Calculated properties

r2SCAN run on excess hydrogen atom in a-W2C, mean over cells, at the highest saddle of the easiest endless path (remark: a learned potential made the glass) finished: r_min from H to the host = 1.76 Å, CN(H) = 3